First-principles data

Q: What does r2SCAN give for Pb2MgSnSe4 (P2/m) (on the lattice of Pb2CdSnSe4)?
A: The lowest zone-centre optic mode frequency (negative when imaginary) is 26.26 1/cm.

Q: What does optB88-vdW give for Zr4Ta4Se3S (I4mm)?
A: The computed band gap Eg is 0.0 eV.

Task: estimate the PET-OMAD-S (machine-learned potential) result for NbRuSi (P-6m2).
Answer: lowest zone-centre optic mode frequency (negative when imaginary) 96.01 1/cm

Q: What does MACE-MPA-0 (machine-learned potential) give for CaAgGe (P63/mmc)?
A: The E_f is -0.4 eV per atom.